Simulation summary

At the EAM (force field) level, cubic Al8CoNi3 (Pm-3m, No. 221) shows an average volume per atom of 14.9 Å³ per atom.

According to r2SCAN, tetragonal CdO (I4/m, No. 87) has a minimum optical phonon frequency ω_min at the Γ point (imaginary modes negative) of 34.14 cm⁻¹.

At the r2SCAN level, Cs2SeF2Br2Cl2 (Fmmm) shows a mean high-frequency relative permittivity of 3.137 and a long-wavelength index of refraction (isotropic average) of 1.771.

According to HSE06, rhombohedral BrCuO2Sr2 (R-3m, No. 166) has a computed VBM–CBM gap of 4.01 eV.

According to PBEsol, cubic Ba2InO6Ru (Fm-3m, No. 225) (remark: not the ground state; without LO-TO splitting) has a top zone-centre optical mode of 760 cm⁻¹.

At the HSE12 level, Co3Pt6Cu2Ni (C2/m) shows a computed VBM–CBM gap of 0.00 eV.

At the SevenNet-0 (machine-learned potential) level, cubic InPd3 (Pm-3m, No. 221) (+1.6% uniaxial strain along [110]) (remark: without LO-TO splitting) shows a top zone-centre optical mode of 167 cm⁻¹.

According to HSE12s, monoclinic AsBiSb2Sn2Zn2 (C2, No. 5) has an average volume per atom of 30.7 Å³ per atom.

According to LDA, GaHBr (Immm) (remark: doubtful: it includes the strain energy of another functional's geometry) has an enthalpy of formation of -0.42 eV atom⁻¹.

According to PBEsol, tetragonal HfO10Ta2W (P4mm, No. 99) (+3.6% shear strain between [110] and [001]) has an elastic strain energy of 0.358 meV per atom and a σ_shear of 0.511 GPa.

At the vdW-DF level, tetragonal O4SiZn2 (I-42m, No. 121) shows a bulk modulus K of 95 GPa.

At the PBEsol+U level, tetragonal Ag2EuSi2 (I4/mmm, No. 139) shows a density of electronic states g(E) within roughly 0.2 eV on either side of the Fermi level of 0.296 states/eV per atom, a spin polarization ratio near the Fermi energy of 6.61 % and a maximum spin magnetic moment on a single atom of 6.691 μ_B.

At the PBEsol+DMFT level, NaMnSb (P4/nmm) (-1.5% uniaxial strain along [100]) shows a maximum long-time d-shell magnetic moment in the paramagnetic phase of 4.782 μ_B and a max. instantaneous d moment of 4.806 μ_B.

According to PET-OMat-S (machine-learned potential), Hg2Cd3S2Te3 (R3m) has a polycrystalline shear modulus in the Voigt-Reuss-Hill approximation of 13.17 GPa, a Young's modulus E in the Hill approximation of 35.45 GPa, a c11 of 60.30 GPa, a c12 of 28.64 GPa, a c13 of 25.04 GPa and a c33 of 67.36 GPa.

According to PBEsol+DMFT, tetragonal GeNi2SiZr2 (P4mm, No. 99) has a maximum long-time d-shell magnetic moment in the paramagnetic phase of 0.116 μ_B, a max. instantaneous d moment of 1.004 μ_B and an effective mass enhancement of 1.265.

At the PBEsol level, rhombohedral Ba4SrTe5 (R-3m, No. 166) (+2.4% uniaxial strain along [0001]) shows an elastic strain energy of 2.345 meV per atom and a uniaxial tensile stress (negative in compression) of 0.792 GPa.